Simulation summary

compound, case, theory, remark, result
"silicon dangling bond with two Si neighbors and one O neighbor, near the interface of a HfO2/SiO2 bilayer on Si(001)", "0.6 Å into the Si from interface 1, the upper (001) face of Si against SiO2, total charge 0, reaction: Si-H → bare Si + H in a nearby bond", HISS, one path at one site in one model; the same calculation in HSE06 missed its lab check, barrier for the forward reaction 3.36 eV
amorphous InGaZnO4 with 6.9 OH per nm², "O atom (in C5H8InO3; bonded to H and In; accepting an H bond from O) of the adsorbed product of the step O-In(acac)2* + H2O → O-In(OH)(acac)* + Hacac (earlier: In(acac)3 binds at O-H and loses acac as Hacac), coverage 0.86 per nm²", PBEsol ΔSCF on r2SCAN+rVV10 geometries, "not checked against measurements; one small patch, and a learned potential made the glass; the surface is metastable, as it has a lower form; the product may have lower forms", ΔBE(O 1s) vs. gas-phase H2O (reference O bonded to 2 H) -3.96 eV
"aqueous reaction Si(NHSiH3)3-NH2 + HF + HCl (Si–N cleavage, silicon nitride cluster model)", "3 extra explicit H2O, [preassociated etchant] = 1 M, associative mechanism", ωB97M-V/SMD//B3LYP-D4, this method missed its lab check; ωB97M-V's Si-N barriers are far below those from measured etch rates, "free energy of activation ΔG_act (25 °C, max. rise from reactants or any prior minimum) 36.4 kJ/mol; log10 of the per-bond transition state theory rate in s⁻¹ at 25 °C with 1 M preformed etchant complex 6.4"
*Al(CH3)2ClI → *Al(CH3)2Cl + *I on theta-CuAl2(001) (Al-terminated), -, optB88-vdW//rev-vdW-DF2, the same calculation in rev-vdW-DF2 missed its lab check; the saddle has no imaginary mode on a rigid slab, activation barrier relative to the adsorbed reactant 0.13 eV